| compound | space group | system | method | remark | result |
|---|---|---|---|---|---|
| molybdenum carbide (MoC) | P-6m2 | point defect Ir(Mo), chemical-potential range limited by precipitation of the pure elements or by vacancies forming spontaneously, without other compounds as competing phases | PBEsol on r2SCAN geometries | not checked against measurements | solution energy of Ir under Mo-rich conditions, relative to bulk Ir 1.48 eV; solution energy of Ir under C-rich conditions, relative to bulk Ir 1.03 eV |
| wurtzite GaN | P63mc | Cd on Ga's site next to Sn on Ga's site, charge +1, spin 1/2, about Cs symmetry, nucleus: N with 3 Ga at 1.90 to 1.92 Å and 1 Cd at 2.13 Å, 3.57 Å from the atom with the most spin, mean of 2 alike | HSE06 | - | atomic p spin population ρp (PAW sphere) 0.041 electrons |